We ran r²SCAN on the RhCo2 (10-10) surface (P-3m1) (8.9 Å film) and found that its work function is 4.78 eV.
We ran GGA-PBEsol on the Ti4NbN5 (001) surface (Immm) (15.0 Å film) and found that its work function is 3.10 eV.
When the epsilon-Ti2N (001) surface (P42/mnm) (6.1 Å film) is calculated with RPBE, the work function is 2.47 eV.
When a Sb atom occupying a Sn lattice site (next to 2 S and 4 Se) in a sheet of Sn2GeSSe5 (1 in 6) is calculated with GGA-PBEsol (remark: doubtful), the work function is 5.62 eV.